Calculated properties

r²SCAN predicts that an O atom (bonded to 2 In and 1 Ga at 1.84 to 2.14 Å) in a-InGaZnO4 at a low density of 5.24 g/cm³ (quenched, defect-free, sample ID 1) (remark: such values missed their lab check; a learned potential made the glass; the sign means little, as η is near 1) has a quadrupole coupling C_Q of ¹⁷O of 4.53 MHz and a field-gradient asymmetry η of 0.90.
DD-RSH-CAM gives Ta incorporated on the Zr sublattice in ferroelectric orthorhombic ZrO2 (remark: this method missed its lab check on levels) a zero phonon line (hole capture at charge 0) of 5.29 eV, a relaxation energy (hole capture at charge 0) of 1.04 eV, a mean phonon energy (hole capture at charge 0) of 79 meV, a lower bound on the Huang Rhys factor (hole capture at charge 0) of 13.2, a classical barrier to nonradiative capture (hole capture at charge 0) of 4.33 eV and an emission peak if radiative (hole capture at charge 0) of 4.25 eV.
r2SCAN with a full core hole predicts that an O atom (neighbours In at 2.18 Å (which has 5 O), In at 2.26 Å (6 O), In at 2.27 Å (5 O), In at 2.31 Å (6 O)) in a-In-Ga-O (cation ratio In:Ga = 3:1) (defect-free, melt-quenched sample 2, broadened by 1 eV, energy scale aligned to the experimental peak of ZnO) (remark: such values missed their lab check; a learned potential made the glass) has an onset of the O K-edge absorption (where the cross-section reaches 0.25 Mb) of 531.12 eV, a centroid of the O K-edge absorption (over 528 to 548 eV) of 538.15 eV, a peak energy of the O K-edge absorption (1st of 4 peaks) of 532.8 eV, a peak energy of the O K-edge absorption (2nd of 4 peaks) of 536.8 eV, a peak energy of the O K-edge absorption (3rd of 4 peaks) of 544.3 eV and a peak energy of the O K-edge absorption (4th of 4 peaks) of 547.1 eV.
transition-state theory on ωB97M-V//r2SCAN+rVV10 predicts that H2 adsorbed on a full inhibitor layer of methanesulfonic acid (bound by MeSO3H + NH2* → CH3SO3* + NH3; 3.4 per nm²) on amorphous Si3N4 with 4.3×10¹⁴ cm⁻² NH2 and 4.3×10¹⁴ cm⁻² NH (in-plane cell area 1.16 nm², pressure of the gas 10 Pa) (remark: r2SCAN+rVV10 missed its lab check on layers' densities and losses; one patch of a glass that a learned potential made; the slab has a lower form) has a log10 of the equilibrium fractional coverage by the intact molecule, ignoring reactions (250 °C) of -7.6.
RPBE gives a 6-atom Pt cluster on Ru(0001), with a quarter layer of O in hcp hollows (2×2) (lowest form found, unreacted with the surface) (remark: the same calculation in r2SCAN+rVV10 missed its lab check; a larger cell may hold a lower, longer shape; rests on an intact structure that is metastable against reacting with the surface) a binding energy per atom against isolated adatoms (positive if bound) of 0.24 eV, an energy to detach one atom as an isolated adatom of 0.31 eV, an energy per atom relative to the bulk metal of 0.67 eV, a binding energy per atom against free atoms (positive if bound) of 4.16 eV, an energy to split into adsorbed clusters of 4 and 2 atoms of 0.37 eV and an energy to split into adsorbed clusters of 3 and 3 atoms of 0.29 eV.
r2SCAN-D4//ωB97X-D3(BJ) gives the gas-phase dissociative ionization e⁻ + Si(vinyl)Cl → SiCl⁺ + C2H3 + 2 e⁻ (remark: not checked against measurements) a thermochemical threshold energy at 0 K of 10.84 eV.
PBEsol on r2SCAN+rVV10 geometries predicts that a freestanding HfO2 membrane with (001) faces and 6 cation layers, derived from the polar oIII polymorph (Pca2_1) (polar axis ∥ c, 2 (O → 2 F)/26 Å² on each face, +/− faces defined by as-cut P) (remark: not checked against measurements; the film left that phase as it relaxed, and what it became depends on the search; rough, as the bare film leaves this phase) has an energy change from the bare film (per O replaced by 2 F, taking up HF and giving off H2O, negative if favorable) of -2.356 eV.
optB88-vdW//rev-vdW-DF2 predicts that Mo(CH2CHCHCH2)2(CH2CHCHCH)/Mo(110) (remark: the same calculation in rev-vdW-DF2 missed its lab check) has a formation energy (against Mo(s), CH4(g) and H2(g)) of 7.55 eV.
ωB97X-D3(BJ) gives gaseous InCl2(OEt)⁺ (doublet, cation of: dichloro(ethoxo)indium) (remark: the ion is at best metastable) a Hirshfeld charge on the In atom of 0.82 e, a Hirshfeld charge on each Cl atom of -0.10 e, a Hirshfeld charge on the ethoxo ligand of 0.38 e, a Hirshfeld spin population on the In atom of 0.01, a Hirshfeld spin population on each Cl atom of 0.00 and a Hirshfeld spin population on the ethoxo ligand of 0.98.
ωB97M-V//r2SCAN+rVV10 gives the reaction O-InMe2* + O3 → O-InMe(CH2-OOOH)* (oxidant's insertion; following O-H* + InMe3 → O-InMe2* + CH4; the grafted In is bonded to one O and one OH of the surface) on silanol-terminated SiO2(101) in the α-cristobalite structure, α_OH = 4.9 OH/nm² (single silanols only) (1.63 nm² simulation cell) (remark: not checked against measurements; an electron probably moves on adsorption; one determinant describes ozone poorly; the surface has already gained unpaired spins) an activation barrier (from the adsorbed state) of 1.16 eV and an overall barrier (largest rise from any state to a later one) of 1.16 eV.
ωB97M-V//ωB97X-D3(BJ) predicts that TaCl5(AsH3)⁻(g) → TaCl4(AsH3)(g) + Cl⁻(g) (remark: not checked against measurements) has a dissociation energy at 0 K of 2.55 eV.
PBE0-D3(BJ)//ωB97X-D3(BJ) predicts that the product complex for the gas-phase ligand-exchange reaction Ga(CH3)3 + TiCl4 → Ga(CH3)2Cl + Ti(CH3)Cl3 (singlet state) (remark: not checked against measurements) has an enthalpy at 298 K relative to the separated reactants of -49.6 kJ/mol.
r2SCAN with semicore states gives an O atom (bonded to 3 In at 2.06 to 2.18 Å) in amorphous oxide with a metal composition of In:Ga:Zn = 2:2:1 (quenched, defect-free, sample ID 5) (remark: such values missed their lab check; a learned potential made the glass) a quadrupole coupling C_Q of ¹⁷O of 5.27 MHz.
PBEsol predicts that Ca-Hf co-doped h-BN-like GaN (8.33% Ca, 8.33% Hf of cation sites), constrained to be planar (zero stress, one Ga40Ca4Hf4N48 special quasirandom structure (SQS)) (remark: not checked against measurements) has a lattice constant a of 3.406 Å and a lattice constant c of 4.666 Å.
r²SCAN predicts that tetragonal YNi4As2 in P42/mnm, tetragonal (after r2SCAN structural relaxation) has a ballistic conductance per area (across the (001) plane) of 0.558 ×10¹⁵ S/m², a ballistic conductance per area (across the (100) plane) of 0.373 ×10¹⁵ S/m², a ballistic conductance per area (across the (110) plane) of 0.379 ×10¹⁵ S/m², a ballistic conductance per area (across the (101) plane) of 0.527 ×10¹⁵ S/m² and a ballistic conductance per area (across the (111) plane) of 0.506 ×10¹⁵ S/m².
scalar-relativistic ωB97M-V predicts that a two-atom system of uncharged Li and Sb in free space (zero of energy at infinitely separated atoms, lowest electronic state obtained) (remark: not checked against measurements) has an interaction energy (1.4 Å apart) of 7.805 eV, an interaction energy (1.5 Å apart) of 5.555 eV, an interaction energy (1.6 Å apart) of 3.888 eV, an interaction energy (1.8 Å apart) of 1.267 eV, an interaction energy (2 Å apart) of -0.294 eV and an interaction energy (2.2 Å apart) of -1.206 eV.
r2SCAN+rVV10 gives the reaction Ru(tmm)(CO)3 → C7H5O3Ru* + H* (by C-H scission; Ru(tmm)(CO)3 = tricarbonyl(trimethylenemethane)ruthenium) at a full inhibitor layer of ethanol (bound by EtOH → C2H5O* + ½ H2; 4.2 per nm²) on Pt(111) (clean surface) (1.67 nm² periodic slab model) (remark: not checked against measurements; the reference layer relaxed to a lower form) a transition-state energy (relative to the separated reactants) of 1.31 eV, an activation barrier (from the adsorbed state) of 1.83 eV, a shift of the transition-state energy by the inhibitor (inhibited less uninhibited surface, each at its best site) of 4.34 eV and a reaction energy (from the separated reactants to the adsorbed products) of 0.73 eV.
r2SCAN with semicore states gives an O atom (bonded to 2 In and 2 Zn at 1.90 to 2.25 Å) in amorphous oxide with a metal composition of In:Ga:Zn = 2:1:1 (quenched, defect-free, sample ID 7) (remark: such values missed their lab check; a learned potential made the glass; the sign means little, as η is near 1) a quadrupole coupling C_Q of ¹⁷O of 1.37 MHz.
transition-state theory on r2SCAN+rVV10 predicts that the reaction [C2H3O2]* + HfCl4 → Cl* + [C2H3O2]HfCl3 at a full inhibitor layer of acetic acid (bound by AcOH + OH* → C2H3O2* + H2O; 3.4 per nm²) on amorphous WO3 with 4.1 OH per nm² (a model of tungsten's native oxide) (1.46 nm² cell, gas at 10 Pa) (remark: not checked against measurements; an unconfirmed saddle; one patch of a glass that a learned potential made; with estimated vibrations) has a log10 of the net rate per site in s⁻¹, ignoring competing reactions (150 °C) of -11.7, a log10 of the net rate per site in s⁻¹, ignoring competing reactions (250 °C) of -7.8 and a log10 of the net rate per site in s⁻¹, ignoring competing reactions (350 °C) of -6.7.
rev-vdW-DF2 gives CH4 adsorbed at the Ni-terminated (100) face of δ-Ni2Si, with axes b < a < c a zero-point energy change on adsorption of 0.02 eV, a net Bader charge on the adsorbate of 0.01 e, a work function change on adsorption (one adsorbate per 1.05 nm²) of -0.41 eV and a highest harmonic wavenumber of the adsorbate of 3077 cm-1.
r²SCAN gives HfO2:Mn (9.38 cat%) in the monoclinic P21/c phase with compensating V_O on 4.69% of sites (zero stress, one Hf29Mn3O61 special quasirandom structure (SQS)) a mean static permittivity (at fixed strain) of 17.0, a lowest principal static permittivity (at fixed strain) of 14.9, a middle principal static permittivity (at fixed strain) of 17.8 and a highest principal static permittivity (at fixed strain) of 18.3.
ωB97M-V//ωB97X-D3(BJ) predicts that gaseous IrH⁺ (quartet, cation of: iridium monohydride) (remark: the doublet is spin-contaminated, so the true gap may differ much) has an electronic energy of the doublet relative to the quartet of 0.31 eV.
r2SCAN+rVV10 predicts that free-standing defect-free graphene with one Ag adatom, at 6% biaxial tensile strain (at its adsorption site) (remark: this method missed its lab check) has a distance from the sheet's mid-plane of 2.46 Å.
r2SCAN on r2SCAN+rVV10 geometries predicts that a Hf atom (bonded to 4 N) of gaseous tetrakis(ethylmethylamido)hafnium (Hf(NEtMe)4) (isolated, in vacuum) has a Bader charge of Hf (ground state) of 2.32 e and a Bader charge of Hf (with the core hole, counting its charge) of 2.30 e.